Computed values

## NiK2Te2 [Immm, #71]
HSE results
calculated direct band gap: 2.24 eV
calculated band-gap energy (incl. SOC): 1.15 eV

## kappa-Al2O3
HSE06 (on a learned potential's structures, which DFT didn't relax again where its forces were small, with any size correction from that potential's own relaxations, and in HSE06's lattice) results
remark: here with no correction for the supercell's size
lowest barrier to long-range interstitial Cu migration with the HSE06 hybrid functional: 1.26 eV

## CrSr4O6 [R-3c, #167]
r²SCAN results
ΔEf: -2.82 eV per atom

## PtNi2Co3 [C2/m, #12], (001) slab, slab: large
r²SCAN results
energy of oxygen adsorption with the regularized-restored SCAN (r²SCAN) functional: 0.99 eV

## Ta7Ti9N24 [R-3, #148]
r²SCAN results
net spin moment: 0.00 μB/atom

## Fe17O18 [P-1, #2]
r²SCAN+U+rVV10 results
ΔEf: -1.47 eV per atom

## TaMgCa2O5F [Pc, #7], (010) slab, against: SiC
band alignment (HSE06, as a correction to r²SCAN) results
remark: a learned potential puts a cut that couldn't be used 0.12 J/m² lower
HSE06 electron injection barrier from cubic SiC: 2.54 eV
valence-band discontinuity ΔEv seen by holes from cubic SiC (HSE06 hybrid functional): 1.53 eV
min(CBO, VBO) vs. cubic SiC (HSE06, most stable face): 1.53 eV

## SrCaSeS [R3m]
the study of doping limits (r²SCAN+rVV10, against HSE06's band edges) results
E_pin(p-type) − E_VBM: -0.47 eV
n-type doping limit below the conduction band minimum: -1.34 eV
higher of the two doping limits, each measured into the gap from its band edge: -0.47 eV

## K2HfP2O8 [P-3, #147], (0001) slab
r²SCAN+rVV10 results
E_vac − E_VBM (semilocal DFT): 5.89 eV
depth of the conduction band minimum below the vacuum level in semilocal DFT: 0.27 eV

## La3TbAu2As4 [R-3m]
r²SCAN results
ΔEf: -1.41 eV per atom

## Al5Ir3Li4 [Imm2, #44], (010) slab
r²SCAN results
surface energy γ: 1.28 J/m²

## wolframite-type ScTaO4 [P2/c]
HSE results
calculated bandgap: 5.81 eV

## Ca2SF2 [P-3m1, #164]
r²SCAN results
modulus of elasticity in shear: 43 GPa
Young modulus: 108 GPa

## BaSrTeSe [R3m]
HSE06+D3 results
ΔEf: -2.19 eV per atom

## GaEr [Cmcm, #63]
r²SCAN results
modulus of elasticity in shear: 51 GPa
Young modulus: 125 GPa

## BaSr11Fe8O24 [Cm]
r²SCAN+U results
mean atomic volume: 14.0 Å³ per atom

## RuHg22Mg8NaSe32 [Cmm2, #35]
r²SCAN+rVV10 results
ΔEf: -0.51 eV per atom

## PuNi3-type Ni3Pr
r²SCAN results
remark: 4f moments left out; the magnetic order is undecided
net spin moment: 0.13 μB/atom
observed: saturation moment per atom = 0.393 μB (probably not fully saturated)

## Hf4SbN4Te [P2/m, #10]
r²SCAN results
modulus of elasticity in shear: 75 GPa
Young modulus: 192 GPa

## AcPb2Br2F5 [P4/nmm, #129]
r²SCAN+rVV10 results
mean atomic volume: 18.5 Å³ per atom

## Mg5InSb4 [P-3m1]
MS2 results
volumetric mass density: 4.49 g cm⁻³
density of states at the Fermi energy: 0.24 per eV per atom

## Au2Ca3O4 [C2/m, #12]
r²SCAN results
volumetric mass density: 6.98 g cm⁻³
E_hull (compound itself excluded from the hull): 100 meV per atom
E_coh per atom: 4.83 eV per atom

## Sr2RbNCl2 [P-3m1, #164]
a fit to the RPA's screening (on r²SCAN's bands) results
inverse screening length μ: 1.26 Å⁻¹

## Ta4N5 [I4/m, #87]
r²SCAN results
mean atomic volume: 11.2 Å³ per atom

## TaHf2NaN4 [R-3m, #166]
r²SCAN results
mean atomic volume: 12.0 Å³ per atom

## Al3Zn10Li2Cs [P-62m, #189], compare: mixture
BEEF-vdW results
remark: relaxed again to a volume 9% larger than its try's
E_f (BEEF-vdW): -0.067 eV per atom
σ(ΔEf) over the BEEF-vdW ensemble: 0.044 eV per atom
spread in the energy relative to the mixture of competing phases: 27 meV per atom
fraction of the ensemble in which it is lower in energy than the mixture of competing phases: 43 %

## Ta2Ti4C4Sb3 [P-6m2, #187]
r²SCAN results
volumetric mass density: 7.93 g cm⁻³
E_hull (compound itself excluded from the hull): 11 meV per atom
E_coh per atom: 6.33 eV per atom
density of states at the Fermi energy: 0.40 per eV per atom

## AlScSF4 [P4/mmm, #123]
r²SCAN results
modulus of elasticity in shear: 67 GPa
Young modulus: 169 GPa

## ScYS3 [R3c, #161]
r²SCAN results
net spin moment: 0.00 μB/atom

## Cd3Si2Se6 [P-31c, #163]
r²SCAN+rVV10 results
ΔEf: -0.59 eV per atom

## HgAgPd4Y [Cmmm, #65]
r²SCAN results
mean atomic volume: 17.5 Å³ per atom

## KMg2BF8 [P2_1/m, #11]
HSE results
calculated bandgap: 8.97 eV